According to RPBE//r2SCAN+rVV10, the reaction O-Ni(acac)* + H2O → O-Ni(OH)* + Hacac (co-reactant's ligand exchange; following O-H* + Ni(acac)2 → O-Ni(acac)* + Hacac; the grafted Ni is bonded to one O and one OH of the surface) on alpha-cristobalite SiO2 (101) surface, single silanol coverage 4.9 /nm² (surface cell area 1.63 nm²) (remark: r2SCAN+rVV10 missed its lab check on barriers; its electronic state is in doubt; the saddle may be that of another motion) has a backward barrier from the adsorbed products of 0.55 eV.

According to r2SCAN+rVV10, a shorted capacitor of polar (Pca21) Hf0.5Zr0.5O2 (001) between Ti-ended TiN(111) electrodes (8 cation planes thick, ordered alloy, rock-salt TiN strained to fit the film, abrupt single-domain model, polarization counted from cubic fluorite, with W in place of all the outermost cations and 1 O added for each outermost cation at its top interface, polarized away from the top interface, planes counted from the interface that the polarization points away from) (remark: not checked against measurements; the film became distorted at an interface) has a mean cation Bader charge q_Bader in cation plane 7 of 2.55 e and a mean cation Bader charge q_Bader in cation plane 8 of 2.00 e.

At the transition-state theory on RPBE//r2SCAN+rVV10 level, the reaction SiH2CH3* → SiH2* + CH3* (decomposition of an adsorbed fragment; the group's CH3 moves to a surface Si atom that is two bonds from its site, and its Si atom bonds to a surface Ge atom that is two bonds from its site) at the two atoms of one dimer (Si-SiH2CH3 and Si-H) on otherwise uncovered Si0.5Ge0.5(001)-2×1, commensurate with the silicon lattice at −2.0% strain (surface cell area 2.36 nm²) (remark: r2SCAN+rVV10 missed its lab check on barriers; a lower path may exist; a state with two lone dangling bonds may have a lower, spin-polarized form; may be too high, as neighbouring dimers tilt alike at a saddle; one random arrangement of the alloy; the reference surface relaxed to a lower form) shows a log₁₀ of the first-order rate constant for barrier crossing at 400 °C, in s⁻¹ of 2.2, a log₁₀ of the first-order rate constant for barrier crossing at 600 °C, in s⁻¹ of 4.5, a log₁₀ of the first-order rate constant for barrier crossing at 800 °C, in s⁻¹ of 5.9 and a log₁₀ of the first-order rate constant for barrier crossing at 1000 °C, in s⁻¹ of 6.9.

According to PBEsol, random substitution of tungsten by zinc in tungsten (Im-3m) (6.0 defects per 100 lattice sites) has a g(EF), electronic density of states per atom at the Fermi level of 0.46 states/(eV atom).

According to rev-vdW-DF2 on r2SCAN+rVV10 geometries, the reaction Al-O + H2O → Al-OH + H-O of one molecule with one Al-O bond in glassy LaAlO3 (at a single typical bond 1.73 Å long, where the attacked aluminum has 4 Al–O bonds and the leaving oxygen has 2 O–Al and 2 O–La bonds, the reacting one at 84°, 118° and 131° to the others) (remark: barely checked against measurements; a learned potential made the glass; other bonds change too; probably about 0.2 eV too low, to judge by coupled cluster on molecules; the search is unsure in glasses with a metal; includes the molecule's move from another atom, where it may react more easily; the attacked bond doesn't fully break) has an activation barrier ΔE‡ referenced to the molecule's most stable precursor state at the bond of 1.42 eV.

According to BEEF-vdW on rescaled rev-vdW-DF2 geometries, Sc in place of one Cu atom 3.7 Å below the Cu(110) surface (remark: the same calculation in rev-vdW-DF2 missed its lab check on pure metals) has a formation energy of substitutional Sc on the Cu site (referenced to the elemental solids) of -0.18 eV.

At the binary-encounter-Bethe (BEB) theory on G0W0 levels//ωB97X-D3(BJ) level, gaseous c-C6H12 (name: cyclohexane) (remark: not checked against measurements) shows an electron-impact total ionization cross section (TICS) at 12 eV of 0.262 Å², an electron-impact total ionization cross section (TICS) at 15 eV of 2.00 Å², an electron-impact total ionization cross section (TICS) at 20 eV of 5.87 Å², an electron-impact total ionization cross section (TICS) at 30 eV of 11.6 Å², an electron-impact total ionization cross section (TICS) at 50 eV of 16.2 Å² and an electron-impact total ionization cross section (TICS) at 70 eV of 17.1 Å².

According to HSE06 ΔSCF on r2SCAN+rVV10 geometries, a surface Ga atom (bonded to 3 O, and to Cl of the adsorbate; 0.1 Å below the adsorbate-free surface's top heavy atom; Ga-O 1.76 to 1.87 Å, Ga-adsorbate Cl 2.36 Å) beside reacted SiMe3Cl (split into C3H9Si (on O) and Cl (on Ga)) on bare (010)-oriented β-Ga2O3 surface (surface coverage 0.73 nm⁻²) (remark: its lab check passed, but had no case like this; the surface is metastable, as it has a lower form; other products may be lower) has a Ga 2p3/2 core-level shift with respect to the substrate line of 0.09 eV.

According to HSE06-D3(BJ)//r2SCAN+rVV10, the etch reaction CuBr(s) + 2 pyridine(g) → CuBr(py)2(g) (py = pyridine) of bulk CuBr (F-43m) (remark: only r2SCAN+rVV10 has a lab check's verdict) has a total reaction energy per atom removed of 0.33 eV.

According to RPBE//rev-vdW-DF2, bond scission in SiH2I2* yielding SiH2I* + I* on Si-terminated TaSi2(10-12) after adsorption of an additional 11.8 Si atoms nm⁻² (1.53 nm² surface supercell) (remark: not checked against measurements) has an energy of reaction with all species adsorbed separately of -1.33 eV.

At the r2SCAN+rVV10 level, a metal-ferroelectric-metal stack of (001)-oriented P4mm PbZr0.5Ti0.5O3 and Au(001) electrodes at zero bias (17 cation planes thick, ending in PbO, ordered alloy, fcc Au strained to fit the film, abrupt single-domain model, planes counted from the interface that the polarization points away from) (remark: not checked against measurements) shows a mean cation Bader charge q_Bader in cation plane 7 of 1.40 e, a mean cation Bader charge q_Bader in cation plane 8 of 2.47 e, a mean cation Bader charge q_Bader in cation plane 9 of 1.40 e, a mean cation Bader charge q_Bader in cation plane 10 of 2.47 e, a mean cation Bader charge q_Bader in cation plane 11 of 1.40 e and a mean cation Bader charge q_Bader in cation plane 12 of 2.47 e.

According to r2SCAN, V(C)-Mg(Si) in 4H-silicon carbide (P63mc) (4H polytype, charge -1, Cs symmetry, local vibrational mode: the highest of 3, mostly of atoms other than the defect's Mg, in a phonon gap) has a greater of the fractional contributions to the mode kinetic energy from the 2 C neighbours 2.09 Å away from the Mg of the defect of 0.23, a mode KE fraction on one C at 2.09 Å from defect Mg (lower of 2 values) of 0.15, a modal KE fraction (nearby C, higher value of 2) of 0.08, a fraction of the mode's kinetic energy on a nearby C atom (smaller contribution of 2 such atoms) of 0.07 and a KE(defect Mg)/KE(mode) of 0.04.